Calculated properties

[HSE06] FeSeS in P21/c, monoclinic, (010) surface plane, 11.0 Å thick: mean distance to the nearest neighbour = 2.257 Å, distance between the film's outermost nuclei = 9.927 Å, shortest distance between two atoms = 2.209 Å
[r²SCAN+D3(BJ)-ATM] NbSn2 in I4/mmm, tetragonal, (001) surface plane, 9.3 Å thick: density of states within about 0.2 eV of the Fermi level = 0.575 states/eV per atom
[GGA-PBEsol] Ti4ZnN2 in Cmcm, neutral Zn vacancy, 42-atom cell: density of states within about 0.4 eV of the Fermi level = 0.493 states/eV per atom
[HISS] MgIr8, (110)-cut slab, thickness ≈ 12 Å, indexed as {100} in the underlying cubic cell: work function = 5.5 eV
[r²SCAN] CoCu in R3m, rhombohedral, Ni(Co) defect (site 1 of 4), 6.25% Ni doping: lattice constant a = 2.480 Å, lattice constant c = 50.25 Å, mean distance from the doped site to its 12 nearest neighbours = 2.484 Å, change in volume per atom = -0.086 %
[HISS] A15 Ta3Sn, W(Ta) defect, 1 out of 24: density of states within about 0.4 eV of the Fermi level = 0.672 states/eV per atom
[HSE06] Ba3Mg2Cu2Sb4 in P-3m1, trigonal, V(Ba)⁰ defect (9-fold site), periodic cell with 44 atoms (remark: doubtful): net spin moment of the cell = 0.000 μB
[r²SCAN] WTi3C4 in I4/mmm, tetragonal: density of states within about 0.4 eV of the Fermi level = 0.282 states/eV per atom